At the rev-vdW-DF2 level, the barrier-top configuration for H diffusion into stepped Rh(211) (1.4 H atoms/nm², between its most stable site on the surface and that up to 2.15 Å deep) shows a height of H above the clean surface's top atoms of -1.37 Å, a distance from H to the nearest Rh of 1.70 Å and a Bader charge of H of -0.12 e.
According to harmonic transition-state theory on RPBE//rev-vdW-DF2, the dissociation step *Ir(CH$_{2}$CHCH$_{2}$)(CO)$_{3}$ → *Ir(CO)$_{3}$ + *CH$_{2}$CHCH$_{2}$ on the (100) facet of Ir (remark: it probably has a faster way to split) has a log10 of the forward rate constant in s⁻¹ (200 °C) of 8.8, a log10 of the forward rate constant in s⁻¹ (300 °C) of 9.6, a log10 of the forward rate constant in s⁻¹ (400 °C) of 10.2, a log10 of the backward rate constant in s⁻¹ (300 °C, per site at unit coverages) of 3.6 and a log10 of the reaction probability per collision from the gas (300 °C) of 0.0.
At the DFT-HSE06 level, substrate-free 1L-GaSe with one adsorbed Sb atom (remark: the defect holds the carrier little better than the perfect sheet does; such values missed their lab check) shows a transition level above valence band (+2/+1) of -0.52 eV, a transition level below conduction band (+2/+1) of 3.37 eV and a transition level relative to the vacuum level (+2/+1) of -6.83 eV.
At the DFT-r2SCAN level, a regular Si-Si bond with added H and OH near the interface of SiO2 on Si0.5Ge0.5(001) strained to Si (1.6 Å into the Si0.5Ge0.5 from interface 1) (remark: one site in one model; a lower structure may be missing; its depth differs with its charge; not checked against measurements) shows a binding energy (positive if bound) relative to a free H atom and a free OH radical (charge 0 before and after) of 5.62 eV, a binding energy (positive if bound) relative to a free H atom and a free OH radical (Fermi level at the VBM of Si0.5Ge0.5) of 5.62 eV, a binding energy (positive if bound) relative to a free H atom and a free OH radical (Fermi level at mid-gap of Si0.5Ge0.5) of 5.62 eV and a binding energy (positive if bound) relative to a free H atom and a free OH radical (Fermi level at the CBM of Si0.5Ge0.5) of 5.62 eV.
According to DFT-r2SCAN, Mn on In's site in bixbyite In2O3 (Ia-3) (C2-symmetric In site, charge +2, 2 unpaired electrons) (remark: sensitive to a small gap between the defect's levels) has a stretching force constant between Mn and O (the 4 nearest O) of 5.5 eV/Å² and a stretching force constant between Mn and O (the 5th to 6th nearest O) of 0.9 eV/Å².
According to DFT-PBEsol, the band of the rock of CH3 bonded to N (the 3rd highest in wavenumber of 3 such; 2 modes per cell) at the reacting site before the step O-Hf(C5H5)(NMe2)(OH)* + H2O → O-Hf(C5H5)(OH)2* + HNMe2 (earlier: HfCp(NMe2)3 binds at O-H and loses NMe2 as HNMe2, then H2O replaces the grafted group's NMe2 with OH, releasing HNMe2) on α-cristobalite SiO2(101) with 4.9 single silanols per nm² (1.6 nm² cell) (remark: such values missed their lab check in r2SCAN+rVV10) has a harmonic wavenumber (intensity-weighted mean) of 1039 cm-1.
At the r2SCAN+rVV10//rev-vdW-DF2 level, the reaction Hf(N(CH3)2)3N* + H* → Hf(N(CH3)2)2N* + HN(CH3)2* on Hf/N-terminated HfN(100) (remark: this method puts whole depositions too far uphill) shows a reaction energy (each species adsorbed separately) of 0.92 eV.
At the optB88-vdW//rev-vdW-DF2 level, decomposition of adsorbed Mo(PF$_{3}$)$_{6}$ to adsorbed Mo(PF$_{3}$)$_{5}$ and adsorbed PF$_{3}$ on Mo(110) with 4.6 preadsorbed N atoms per nm² (1.75 nm² cell) (remark: the same calculation in rev-vdW-DF2 missed its lab check on clean surfaces' barriers; the layer rearranges into a higher form than its reference, and a lower one may exist; an adsorbed state may be short-lived; the search may have missed a lower arrangement of the layer; only an estimate, as no saddle converged) shows a reverse activation barrier from the separately adsorbed products of 3.84 eV.
According to HISS, a pair made of a La-for-Hf substitution and a C-for-O substitution in baddeleyite-type HfO$_{2}$ (on the O site with 4 Hf neighbours at a mean 2.20 Å, net spin 0 μB at charge -1 and 1 μB at charge -2, in a metastable form at charge -1) (remark: a lower electronic state was found; such barriers missed their lab check, and real ones can be far lower) has a classical capture barrier from the configuration-coordinate curves (electron capture at charge -1) of 1.66 eV and a Marcus capture barrier (electron capture at charge -1) of 1.58 eV.
According to ωB97M-V//r2SCAN+rVV10, the ligand transfer F* + Sn(acac)2 → acac* + SnF(acac), which hands acac to a top Al atom (originally bonded to 2 O and 2 F) on fluorinated α-Al$_{2}$O$_{3}$ (0001) surface with an F coverage of 10.2 nm⁻² (1.37 nm² cell) (remark: r2SCAN+rVV10 missed its lab check on barriers; a lower path may exist; the saddle covers only part of the step; the saddle may be that of another motion; the starting site has a lower form) has an activation barrier (from the adsorbed state) of 0.14 eV, a transition-state energy (relative to the separated reactants) of -0.41 eV and a reverse barrier (from the adsorbed products) of 2.10 eV.
According to r2SCAN+rVV10 + harmonic transition-state theory on rescaled rev-vdW-DF2 geometries and vibrations, diffusion of B toward the bulk at the Al-terminated θ-CuAl$_{2}$(001) surface (1.4 B atoms/nm², from its most stable site up to 2.15 Å deep to that 2.15 to 5 Å deep) (remark: not checked against measurements) has a log10 of the rate constant in s⁻¹ (200 °C) of 9.1, a log10 of the rate constant in s⁻¹ (300 °C) of 9.8 and a log10 of the rate constant in s⁻¹ (400 °C) of 10.3.
At the DFT-r2SCAN level, C-site P impurity at the basal 90° Shockley partial dislocation with Si core in hexagonal SiC (P6$_{3}$mc) (4H polytype, Burgers vector 1/3⟨1-100⟩, line along ⟨11-20⟩, glide plane (0001), core structure: glide set, with the double-period reconstruction, one defect per 12.3 Å of line) shows a distance from P to its nearest atom (at the core, charge +1) of 2.18 Å, a Löwdin charge of P (at the core, charge +1) of -0.16 e, a distance of its best site from the core's centre (charge +1) of 3.1 Å and an excess Voronoi volume of its best site in the clean core (charge +1) of 13.0 %.